First-principles data

With WC, we obtain for substitutional Ca on the Nb site (Ca_Nb) in Nb₂O₅ [C2/m, #12] (site fraction 1/8) a total magnetization of the cell of 1 μ_B and a largest atomic spin magnetic moment of 0.537 μ_B.
With WC, we obtain for substitutional Sn on the As site (Sn_As) in chalcopyrite As₂MgSi (dopant: Sn, 3.12%) a total magnetization of the cell of 1 μ_B and a largest atomic spin magnetic moment of 0.419 μ_B.
Calculations on substitutional Au on the Hg site (Au_Hg) (site 2 of 2) in HgMgSe₂ [P1, #1] (dopant: Au, 25%) with DFT-LDA yield a total magnetization of the cell of 0.907 μ_B and a largest atomic spin magnetic moment of 0.323 μ_B.
With r2SCAN meta-GGA, we obtain for Sb substituting for Si in orthorhombic SiS2 [Ibam] (1 in 12) a total magnetization of the cell of 1 μ_B and a largest atomic spin magnetic moment of 0.211 μ_B.
Calculations on substitutional Cd on the Tl site (Cd_Tl) in KSe₄TaTl₂ [I-42m, #121] (dopant: Cd, 25%) with r2SCAN meta-GGA (remark: doubtful) yield a total magnetization of the cell of 1 μ_B and a largest atomic spin magnetic moment of 0.355 μ_B.
Calculations on a neutral Zn vacancy (V_Zn) in Cd₃S₄Zn [Cc, #9] (32-atom simulation cell) with DFT (PBEsol) (remark: doubtful) yield a total magnetization of the cell of 0.154 μ_B and a largest atomic spin magnetic moment of 0.032 μ_B.
Calculations on substitutional Ge on the Mn site (Ge_Mn) (next to 4 Co and 4 Mn) in AlCoMn₂ [F-43m, #216] (site fraction 1/16) with r2SCAN+rVV10 yield a total magnetization of the cell of 61 μ_B and a largest atomic spin magnetic moment of 3.662 μ_B.
Calculations on Ge substituting for Al (site 1 of 2) in ScAlN2 [P3m1] (1 in 8) with HSE06 hybrid DFT (remark: doubtful) yield a total magnetization of the cell of 0.500 μ_B and a largest atomic spin magnetic moment of 0.068 μ_B.
With DFT (PBEsol), we obtain for substitutional Cu on the Si site (Cu_Si) in thortveitite-type O₇Si₂Y₂ (site fraction 1/6) a total magnetization of the cell of 3 μ_B and a largest atomic spin magnetic moment of 1.043 μ_B.
Calculations on substitutional Gd on the Zr site (Gd_Zr) in GeO₄Zr [I4₁/a, #88] (site fraction 1/4) with r2SCAN meta-GGA yield a total magnetization of the cell of 6 μ_B and a largest atomic spin magnetic moment of 6.838 μ_B.
Calculations on substitutional Hg on the Al site (Hg_Al) in AlGaS₄Sr [P4/nbm, #125] (site fraction 1/4) with DFT (PBEsol) (remark: doubtful) yield a total magnetization of the cell of 0.159 μ_B and a largest atomic spin magnetic moment of 0.020 μ_B.
With DFT (PBEsol), we obtain for substitutional Fe on the Cd site (Fe_Cd) in wurtzite CdSe [P6₃mc, #186] (site fraction 1/18) (remark: doubtful: the moment doesn't fit the electron count, so bands are partly filled on this k-mesh) a total magnetization of the cell of 4.25 μ_B and a largest atomic spin magnetic moment of 3.324 μ_B.
With HISS, we obtain for P substituting for S (next to 1 Hf and 2 V) in a sheet of Hf2VS4Te2 (1 in 12) a total magnetization of the cell of 4.596 μ_B and a largest atomic spin magnetic moment of 1.808 μ_B.
With r2SCAN meta-GGA, we obtain for a neutral Mo-on-Te antisite in Mo2S3Te [C2/m] (24-atom cell) a total magnetization of the cell of 2 μ_B and a largest atomic spin magnetic moment of 2.014 μ_B.
Calculations on substitutional Te on the P site (Te_P) (6-fold site) in KP [P2₁2₁2₁, #19] (site fraction 1/16) with r2SCAN+D3(BJ)-ATM yield a total magnetization of the cell of 1 μ_B and a largest atomic spin magnetic moment of 0.242 μ_B.
With r2SCAN0, we obtain for substitutional Ti on the Y site (Ti_Y) (site 1 of 2) in La₃O₆Y [R-3, #148] (site fraction 1/4) a total magnetization of the cell of 1 μ_B and a largest atomic spin magnetic moment of 0.727 μ_B.
With SCAN+rVV10, we obtain for neutral interstitial As (Asᵢ) in Al₆AsP₄Sb [Pm, #6] (48-atom simulation cell) a total magnetization of the cell of 0.999 μ_B and a largest atomic spin magnetic moment of 0.170 μ_B.
With r2SCAN meta-GGA, we obtain for a neutral Nb antisite on the Fe site (Nb_Fe) in FeNb₂PtSn₂ [I-42d, #122] (24-atom simulation cell) a total magnetization of the cell of 2.926 μ_B and a largest atomic spin magnetic moment of 1.300 μ_B.
With HSE06 hybrid DFT, we obtain for substitutional As on the Te site (As_Te) (site 1 of 5) in Pb₆Se₂SnTe₅ [I4mm, #107] (dopant: As, 20%) (remark: doubtful) a total magnetization of the cell of 0.111 μ_B and a largest atomic spin magnetic moment of 0.030 μ_B.
Calculations on substitutional Br on the F site (Br_F) in CuF₆LiSr [P312, #149] (site fraction 1/18) with DFT (PBEsol) yield a total magnetization of the cell of 6 μ_B and a largest atomic spin magnetic moment of 1.124 μ_B.
With DFT (PBEsol), we obtain for substitutional Sb on the Hf site (Sb_Hf) (next to 6 S) in a sheet of Hf₂S₅SeTi (dopant: Sb, 16.7%) (remark: doubtful) a total magnetization of the cell of 0.479 μ_B and a largest atomic spin magnetic moment of 0.053 μ_B.
With r2SCAN+D3(BJ), we obtain for Si substituting for Ga in In5GaSe3S3 [P3m1] (1 in 4) (remark: doubtful: the moment doesn't fit the electron count, so bands are partly filled on this k-mesh) a total magnetization of the cell of 0.777 μ_B and a largest atomic spin magnetic moment of 0.101 μ_B.
With HSE06 hybrid DFT, we obtain for substitutional Mn on the Cu site (Mn_Cu) in Cu₂LaMg₆ [P4/mmm, #123] (dopant: Mn, 12.5%) a total magnetization of the cell of 3.923 μ_B and a largest atomic spin magnetic moment of 4.335 μ_B.
Calculations on Se substituting for Br (5-fold site) in Rb2HfClBr5 [I4mm] (1 in 20) with r2SCAN meta-GGA yield a total magnetization of the cell of 1 μ_B and a largest atomic spin magnetic moment of 0.577 μ_B.
Calculations on a neutral Cu vacancy in RbCuC2 [P42/mmc] (32-atom cell) with DFT (PBEsol) yield a total magnetization of the cell of 0.996 μ_B and a largest atomic spin magnetic moment of 0.125 μ_B.
Calculations on a neutral Cs vacancy (V_Cs) in CsKS [P4/nmm, #129] (24-atom simulation cell) with r2SCAN+D3(BJ)-ATM yield a total magnetization of the cell of 0.995 μ_B and a largest atomic spin magnetic moment of 0.136 μ_B.
With r2SCAN meta-GGA, we obtain for substitutional vanadium on the Al site in rhombohedral AlBiO₃ [R3c, #161] (dopant: V, 12.5%) a total magnetization of the cell of 2 μ_B and a largest atomic spin magnetic moment of 1.612 μ_B.
With mBJ, we obtain for substitutional Si on the As site (Si_As) in As₂Cd₂Ra [P-3m1, #164] (dopant: Si, 16.7%) (remark: doubtful) a total magnetization of the cell of 0.168 μ_B and a largest atomic spin magnetic moment of 0.032 μ_B.
With DFT (PBEsol), we obtain for a neutral Sc vacancy (V_Sc) in AlInN₄ScY [P2/m, #10] (32-atom simulation cell) (remark: doubtful: the moment doesn't fit the electron count, so bands are partly filled on this k-mesh) a total magnetization of the cell of 1.663 μ_B and a largest atomic spin magnetic moment of 0.156 μ_B.
With r2SCAN meta-GGA, we obtain for substitutional Mn on the Mg site (Mn_Mg) in CaGa₂Mg [Fm-3m, #225] (site fraction 1/8) (remark: doubtful: the moment doesn't fit the electron count, so bands are partly filled on this k-mesh) a total magnetization of the cell of 4.084 μ_B and a largest atomic spin magnetic moment of 4.124 μ_B.
Calculations on a neutral Ga vacancy (V_Ga) (site 1 of 4) in Ga₄SSe₃ [Pmn2₁, #31] (32-atom simulation cell) with r2SCAN+D3(BJ) (remark: doubtful) yield a total magnetization of the cell of 0.214 μ_B and a largest atomic spin magnetic moment of 0.022 μ_B.
Calculations on substitutional Zn on the Mn site (Zn_Mn) in CsF₄Mn [P4/n, #85] (site fraction 1/4) with TM yield a total magnetization of the cell of 11 μ_B and a largest atomic spin magnetic moment of 3.536 μ_B.